Computed values

compound  space group  case  theory  remark  result
Ba2Pd5B4  C2/m  C substituting for B (9-fold site), 1 in 12  HISS  -  average DOS within approximately ±0.4 eV of the Fermi level 0.174 states/eV per atom
Ti3VPdSi3  Pm  neutral antisite vanadium on the Pd sublattice, 32-atom cell  DFT-PBEsol  -  average DOS within approximately ±0.4 eV of the Fermi level 0.812 states/eV per atom
Pd4Ag5Sn3  P3m1  -  r²SCAN+D3(BJ)-ATM+SOC  -  average DOS within approximately ±0.4 eV of the Fermi level 0.351 states/eV per atom
La2Au2Al  P4/mbm  neutral missing Al atom, 30-atom cell  DFT-r2SCAN  -  average DOS within approximately ±0.4 eV of the Fermi level 0.689 states/eV per atom
LaYMg2Cd4  P4/mmm  -  GAM  -  average DOS within approximately ±0.4 eV of the Fermi level 0.651 states/eV per atom; mixing energy relative to LaYCd6 and LaYMg6 in the P4/mmm structure -26.96 meV/atom
RuPt4Cu2Al  P4/mmm  neutral Ru-on-Pt antisite, 32-atom cell  r²SCAN+SOC  -  average DOS within approximately ±0.4 eV of the Fermi level 0.829 states/eV per atom
IrCo9  P-6m2  Pd substituting for Co (site 1 of 5), 11.1% Pd  DFT-HSE06  doubtful: the run may have ended in a false, metastable or unconverged electronic or spin state  average DOS within approximately ±0.4 eV of the Fermi level 0.299 states/eV per atom; electron spin polarization in an energy window around EF 5.71 %; net spin magnetic moment per cell 17.03 μB; largest on-site spin moment 2.333 μB
Mg2PdGa3  P63/mmc  -  DFT-r2SCAN  -  average DOS within approximately ±0.4 eV of the Fermi level 0.244 states/eV per atom
ordered WGe0.8Si1.2  I4mm  -  DFT-r2SCAN  -  average DOS within approximately ±0.4 eV of the Fermi level 0.148 states/eV per atom
SrAuP  Pmmm  substitutional Te impurity at the P site, 25% Te  LAK  -  average DOS within approximately ±0.4 eV of the Fermi level 0.292 states/eV per atom
D022 NbPd3  -  substitutional Li impurity at the Pd site (site 1 of 2), 16.7% Li  DFT (LDA)  -  average DOS within approximately ±0.4 eV of the Fermi level 0.595 states/eV per atom
La2Pt3AgSn4  P-4m2  neutral missing Sn atom (site 1 of 3), 30-atom cell  DFT-r2SCAN  -  average DOS within approximately ±0.4 eV of the Fermi level 0.483 states/eV per atom
Hf2ZrNbN4  R-3m  Pb substituting for Zr, 1 in 4  DFT-r2SCAN  -  average DOS within approximately ±0.4 eV of the Fermi level 0.324 states/eV per atom
ordered Re3Fe3Al0.5Ga1.5  Fmm2  -  DFT-PBEsol  -  average DOS within approximately ±0.4 eV of the Fermi level 0.943 states/eV per atom; electron spin polarization in an energy window around EF -15.73 %; largest on-site spin moment 2.238 μB
Nb2CSe2  -  substitutional N impurity at the C site in a sheet, 1 in 9  DFT-r2SCAN  -  average DOS within approximately ±0.4 eV of the Fermi level 0.236 states/eV per atom
B2 VRu  Pm-3m  Pb substituting for Ru, 1 in 16  DFT-HSE06  doubtful: the cell isn't fully relaxed  average DOS within approximately ±0.4 eV of the Fermi level 0.872 states/eV per atom